Simulation summary

crystal, symmetry, case, functional, result
Nb2CrFe, "Fm-3m, #225", -, r2SCAN meta-GGA, average Nb Bader charge 0.60 e; average Cr Bader charge -0.36 e; average Fe Bader charge -0.85 e
SrCa12Zn6, "Im-3, #204", -, r2SCAN meta-GGA, average atomic basin volume of strontium from Bader analysis 106.1 Å^3; average atomic basin volume of calcium from Bader analysis 21.8 Å^3; average atomic basin volume of zinc from Bader analysis 45.4 Å^3
Pb4SnPoS4, "R3m, #160", -, r2SCAN+rVV10, E(VB) − E(VB−1) 0.44 eV
Rh2Sn5, "C2/c, #15", -, r2SCAN meta-GGA, DOS at the Fermi level 0.41 per eV per atom
Mg4CuAg3, P4/mmm, -, r2SCAN meta-GGA, ωp 8.08 eV; Fermi velocity vF (rms) 12.6 ×10⁵ m/s; ρ0λ product 9.80 ×10⁻¹⁶ Ω m²; lowest plasma frequency ωp 7.98 eV; maximum plasma frequency 8.13 eV; resistivity scaling figure of merit ρλ for the best axis 9.44 ×10⁻¹⁶ Ω m²
Zr2Fe3Rh, "P6_3/mmc, #194", -, r2SCAN meta-GGA, volume-normalised absorption cross-section of a small spherical particle in water over 400–700 nm 11 μm²/μm³; volume-normalised absorption cross-section of a small spherical particle in water over 700–1350 nm 3.1 μm²/μm³
Ca3Cu3Zn, "C2/m, #12", -, r2SCAN meta-GGA, elastic constant C44 20.6 GPa; elastic constant C55 22.3 GPa; elastic constant C66 25.7 GPa; elastic constant C15 -1.9 GPa; elastic constant C25 3.7 GPa; elastic constant C35 1.4 GPa
CaMg2Au2Ga2, R-3m, -, r2SCAN meta-GGA, average volume per atom 21 Å^3/atom
K2HgF5, "C2/c, #15", -, r2SCAN meta-GGA, closest Hg–F contact distance 2.07 Å; closest K–F contact distance 2.61 Å
LaRhIrO6, P-31c, 193Ir Mössbauer spectrum, r2SCAN meta-GGA, chemical isomer shift of Ir relative to iridium metal 0.23 mm/s
Ca6Au5Ge, "Cmmm, #65", -, r2SCAN meta-GGA, ωp 4.33 eV; Fermi velocity vF (rms) 6.01 ×10⁵ m/s; ρ0λ product 17.0 ×10⁻¹⁶ Ω m²; lowest plasma frequency ωp 4.22 eV; maximum plasma frequency 4.53 eV; resistivity scaling figure of merit ρλ for the best axis 15.9 ×10⁻¹⁶ Ω m²
CuHgF4, I4/mcm, -, r2SCAN meta-GGA, ΔEf -1.7 eV atom⁻¹
Li2BaSrAsP, "P3m1, #156", -, r2SCAN meta-GGA, E(VB) − E(VB−1) 0.00 eV
Ca2Pd5P2, P4/mmm, -, r2SCAN meta-GGA, P-site Vzz 5.14 ×10²¹ V/m²; electric field gradient asymmetry η at the phosphorus nucleus 0.00
HfZr2S6, "C2/m, #12", -, HSE06 hybrid DFT, theoretical bandgap energy 1.7 eV
AuSbOS, "P2_1, #4", -, r2SCAN meta-GGA, closest Sb–O contact distance 1.96 Å; closest Au–S contact distance 2.29 Å